Au2As2P (C2/m) by r2SCAN => formation energy per atom -0.03 eV/atom
Ce2BiN (P4/nmm) by r2SCAN => formation energy per atom -1.45 eV/atom
MnFe14Ga (Cmmm) by r2SCAN => formation energy per atom 0.00 eV/atom
orthorhombic perovskite PrGaO3 by r²SCANh => formation energy per atom -2.94 eV/atom
ScHf3Si4 (Pm) by r2SCAN => formation energy per atom -0.85 eV/atom
Sm2MgGe2 (P4/mbm) by r2SCAN => formation energy per atom -0.88 eV/atom
MgAg2Zn (Fm-3m) by r²SCAN+rVV10 => formation energy per atom -0.13 eV/atom
LuTiO3 perovskite by r²SCAN+U => formation energy per atom -3.56 eV/atom
Ba3PbCl4F4 (P4mm) by rev-vdW-DF2 => formation energy per atom -3.10 eV/atom
Li8In3 (R-3m) by r²SCAN+rVV10 => formation energy per atom -0.29 eV/atom
MnFeAl (P-3m1), no spin by r²SCAN+rVV10 => formation energy per atom 0.16 eV/atom
Zn2Ge2AsP3 (C2) by r²SCAN+rVV10 => formation energy per atom -0.26 eV/atom